When a sulfur–selenium defect pair (S_Si–Se_Si) in diamond cubic Si (+2 charge state, C_3v configuration) is calculated with HSE06 at r2SCAN's lattice, the mean S–Si distance over 3 neighbors of the defect S atom in a 64-site cell with one k-point is 2.280 angstrom.